Computed values

Formula & Method & Remark & Result \\
\hline
CH$_{3}$CH$_{2}$CH$_{2}$* → CH$_{3}$CH$_{2}$CH* + H* on Ru(10-15) & RPBE//rev-vdW-DF2 & - & activation energy (E$_{a}$) relative to the adsorbed reactant state 0.47 eV \\
CH$_{2}$CO* → CH$_{2}$C* + O* on Ir(211) & r2SCAN+rVV10//rev-vdW-DF2 & the same calculation in rev-vdW-DF2 missed its lab check & activation energy (E$_{a}$) relative to the adsorbed reactant state 0.40 eV; transition-state energy relative to the gas-phase reactant -2.04 eV \\